Computed values

AlCuSeTe in Cc, (010) surface, Cu-terminated, with AlTeSe beneath; DFT-r2SCAN; surface formation energy 0.40 J/m²
indium gallium arsenide InGa₇As₈ in F-43m; r2SCAN with HSE06 band edges; p-type doping limit above the VBM -0.75 eV; depth of the n-type pinning level below EC -0.53 eV
alpha-quartz silica, Zr_Si–V_O; DFT-HSE06 (remark: Zr_Si–v_O(+2) may not be converged); complex binding energy (Zr_Si[0] + V_O[2+] → (Zr_Si-V_O)[2+], > 0 is attractive) 1.74 eV
ScAsS3 in Pnma, interstitial S, in the growth that favours it most; r2SCAN+rVV10 with HSE06 band edges (remark: further charges may be stable); ΔHf (EF = E_VBM + Eg/2) 1.17 eV